DFT results

LDA (VWN) gives La3RuSn (#221) (at 2 gigapascals) a density of states within about 0.2 eV of the Fermi level of 0.588 states/eV per atom.
optB88-vdW predicts that Au5Zn (P-62m) (-1.5% uniaxial strain along [0001]) has a density of states within about 0.2 eV of the Fermi level of 0.272 states/eV per atom.
WC gives B2 SbSc a density of states within about 0.2 eV of the Fermi level of 1.316 states/eV per atom and a mean Fermi velocity of 3.061 10⁵ m/s.
rev-vdW-DF2 gives PtS2SnTe2 (#10) (biaxial ε_∥ = +2.4%, (001) plane) a density of states within about 0.2 eV of the Fermi level of 0.192 states/eV per atom, an energy relative to the unstrained cell of 6.224 meV/atom and a mean in-plane stress, positive in tension of 1.649 GPa.
LDA predicts that Nb3CuFe2 (P4/mmm) has a density of states within about 0.2 eV of the Fermi level of 0.987 states/eV per atom, a spin polarisation near the Fermi level of 36.65 % and a largest spin moment on one atom of 1.196 μB.
HSE06 gives NiSi3Zr (#65) (at 6 gigapascals) a density of states within about 0.2 eV of the Fermi level of 0.162 states/eV per atom.
r2SCAN+rVV10 predicts that CuNi4Al5 (P3m1) (at 2 GPa) has a density of states within about 0.2 eV of the Fermi level of 0.486 states/eV per atom.
HSE06 gives Nb2Pd (#69) a density of states within about 0.2 eV of the Fermi level of 0.559 states/eV per atom, a mean Fermi velocity of 6.117 10⁵ m/s, a shear modulus (Hill average) of 67.18 GPa, a Young's modulus (Hill average) of 180.9 GPa, a Poisson's ratio (Hill average) of 0.347 and a longitudinal speed of sound in a polycrystal of 5.425 km/s.
vdW-DF2 gives CdS3Sn2 (#139) a density of states within about 0.2 eV of the Fermi level of 0.054 states/eV per atom.
r2SCAN predicts that Mo2NbW4 (#8) (biaxial ε_∥ = +3%, (001) plane) has a density of states within about 0.2 eV of the Fermi level of 0.386 states/eV per atom, an energy relative to the unstrained cell of 40.06 meV/atom and a mean in-plane stress, positive in tension of 13.07 GPa.
PBEsol predicts that LiMoOP (#51) (biaxial ε_∥ = +1.2%, (100) plane) has a density of states within about 0.2 eV of the Fermi level of 0.636 states/eV per atom, an energy relative to the unstrained cell of 1.811 meV/atom and a mean in-plane stress, positive in tension of 1.948 GPa.
optPBE-vdW gives CoPd2Sc4Zn (#166) a density of states within about 0.2 eV of the Fermi level of 0.684 states/eV per atom.
WC gives Co2Cu2MoTa3 (#99) a density of states within about 0.2 eV of the Fermi level of 0.907 states/eV per atom, a spin polarisation near the Fermi level of -5.57 % and a largest spin moment on one atom of 0.667 μB.
PBEsol predicts that AsCu5Mn (#123) has a density of states within about 0.2 eV of the Fermi level of 0.556 states/eV per atom, a spin polarisation near the Fermi level of -27.84 % and a largest spin moment on one atom of 3.593 μB.
HISS+SOC gives MgOs2Ta (#123) a density of states within about 0.2 eV of the Fermi level of 0.473 states/eV per atom and a mean Fermi velocity of 4.398 10⁵ m/s.
PBEsol+SOC predicts that Br3CoK (#194) (treated as non-magnetic) has a density of states within about 0.2 eV of the Fermi level of 1.144 states/eV per atom.
r2SCAN gives FeGaNi2 (#123) a density of states within about 0.2 eV of the Fermi level of 0.491 states/eV per atom, a mean Fermi velocity of 4.032 10⁵ m/s, a spin polarisation near the Fermi level of -27.56 % and a largest spin moment on one atom of 2.983 μB.
PBEsol gives Au6MgTa (#123) (biaxial ε_∥ = +2.4%, (100) plane) a density of states within about 0.2 eV of the Fermi level of 0.571 states/eV per atom, an energy relative to the unstrained cell of 2.737 meV/atom and a mean in-plane stress, positive in tension of 1.572 GPa.
HISS gives Mo2Ag2CoAl3 (P4mm) a density of states within about 0.2 eV of the Fermi level of 0.241 states/eV per atom, a spin polarisation near the Fermi level of -10.00 % and a largest spin moment on one atom of 2.524 μB.
rMS-RPBEl gives Sc4Se3Sn (#65) (biaxial ε_∥ = -1.5%, (010) plane) a density of states within about 0.2 eV of the Fermi level of 0.427 states/eV per atom.
PBEsol predicts that Al3Rh2Ru (#123) (remark: doubtful) has a density of states within about 0.2 eV of the Fermi level of 0.293 states/eV per atom.
vdW-DF-C09 predicts that CaPb6Sc (#123) (remark: doubtful) has a density of states within about 0.2 eV of the Fermi level of 0.623 states/eV per atom.
r2SCAN gives Cd4Se2SnTe3 (#166) (remark: doubtful) a density of states within about 0.2 eV of the Fermi level of 0.212 states/eV per atom.
r2SCAN-L predicts that AsCaCu (#109) has a density of states within about 0.2 eV of the Fermi level of 0.260 states/eV per atom.
HISS predicts that rock-salt GaTe (#225) has a density of states within about 0.2 eV of the Fermi level of 0.368 states/eV per atom and a mean Fermi velocity of 12.16 10⁵ m/s.
r2SCAN gives Al5Co3Ti (#44) (cell parameters taken from TiPt3Al5) a density of states within about 0.2 eV of the Fermi level of 0.820 states/eV per atom.
LDA gives Ag2AlBaTe4 (#121) a density of states within about 0.2 eV of the Fermi level of 0.396 states/eV per atom.
HSE06 predicts that Ru3Pt (Imm2) has a density of states within about 0.2 eV of the Fermi level of 0.784 states/eV per atom and a mean Fermi velocity of 5.062 10⁵ m/s.
HSE06 predicts that SbSrZr (#139) (biaxial ε_∥ = +3.6%, (001) plane) has a density of states within about 0.2 eV of the Fermi level of 0.639 states/eV per atom.
SCAN+rVV10 gives NiCuAl4 (P3m1) (-2% biaxial strain in the (10-10) plane) a density of states within about 0.2 eV of the Fermi level of 0.308 states/eV per atom.
vdW-DF2 gives SnTi3 (#221) (biaxial ε_∥ = -1.6%, (001) plane) (remark: doubtful: the average over energy may be far from the value at the Fermi level itself, and can even change the other way) a density of states within about 0.2 eV of the Fermi level of 1.605 states/eV per atom.
PBEsol predicts that Ag2Cd3Y2 (#12) (cell parameters taken from Y2Ag2Al3) has a density of states within about 0.2 eV of the Fermi level of 0.694 states/eV per atom.